{"formula": "RhY2Si3", "sg": "P6_3/mmc, no. 194", "xc": "r2SCAN meta-GGA", "ΔE_f [eV per atom]": -1.01}
{"formula": "MnS6F2", "sg": "C2/m, no. 12", "xc": "DFT-LDA", "remark": "not the ground state; doubtful: it includes the strain energy of another functional's geometry", "ΔE_f [eV per atom]": -0.63}
{"formula": "MgRh2", "sg": "Fd-3m", "case": "Pb substituting for Mg, 6.25% Pb", "xc": "HSE06 hybrid DFT", "density of electronic states g(E) within roughly 0.4 eV on either side of the Fermi level [states/eV per atom]": 0.565}
{"formula": "MoCo3", "sg": "Pmmn", "case": "(001) surface, 8.8 Å film", "xc": "r2SCAN meta-GGA", "remark": "doubtful", "workfunction [eV]": 4.28}
{"formula": "SrMgZn", "sg": "P-6m2", "xc": "r2SCAN meta-GGA", "density of electronic states g(E) within roughly 0.4 eV on either side of the Fermi level [states/eV per atom]": 0.707}
{"formula": "Ca8PtIn2", "sg": "P-1", "case": "Ga substituting for In, 1 in 6", "xc": "HSE06 hybrid DFT", "remark": "doubtful: it includes the strain energy of another functional's geometry", "energy of substitution [eV]": 0.26}
{"formula": "Rh7Yb4Sb6", "sg": "Im-3m, no. 229", "case": "Pb incorporated on the Sb sublattice, sublattice concentration 1/24", "xc": "r2SCAN+rVV10", "remark": "doubtful: it includes the strain energy of another functional's geometry", "energy of substitution [eV]": 0.98}
{"formula": "Pd2Ti", "sg": "I4/mmm, no. 139", "case": "Pb incorporated on the Pd sublattice, sublattice concentration 1/18", "xc": "r2SCAN meta-GGA", "unit cell dimension a [Å]": 3.282, "c [Å]": 8.658, "mean dopant-site bond length (CN = 14) [Å]": 2.956, "change in cell volume per atom [%]": 2.093}
{"formula": "InCoIrHf", "sg": "F-43m, no. 216", "case": "Fe incorporated on the Co sublattice, sublattice concentration 1/8", "xc": "HSE06 hybrid DFT", "remark": "doubtful", "energy of substitution [eV]": 1.17}
{"formula": "Ru5Ti4Ge", "sg": "P4/mmm, no. 123", "xc": "rev-vdW-DF2", "remark": "doubtful", "density of electronic states g(E) within roughly 0.2 eV on either side of the Fermi level [states/eV per atom]": 0.243}
{"formula": "Al2InScCu4S4Se4", "sg": "C2, no. 5", "xc": "PET-OMat-S (machine-learned potential)", "cell volume per atom [Å^3/atom]": 21.7}
{"formula": "PtFeTi2Sb2(110) surface", "sg": "I-42d, no. 122", "case": "8.5 Å thick layer", "xc": "HSE06 hybrid DFT", "E_surf [J m⁻²]": 1.70}
{"formula": "cubic titanium carbide", "case": "As incorporated on the Ti sublattice, sublattice concentration 1/16", "xc": "r2SCAN meta-GGA", "energy of substitution [eV]": 7.22}
{"formula": "IrPt4Pd3", "sg": "I4/mmm", "case": "(100) surface, 5.8 Å film", "xc": "DFT (PBEsol)", "remark": "doubtful", "density of electronic states g(E) within roughly 0.2 eV on either side of the Fermi level [states/eV per atom]": 1.861}
{"formula": "InSb3S6", "sg": "Cmc2_1, no. 36", "xc": "HSE06+D3", "calculated band gap E_g [eV]": 2.07}
{"formula": "In5HfLu2", "sg": "Cmmm, no. 65", "xc": "HSE06 hybrid DFT", "calculated band gap E_g [eV]": 0.00}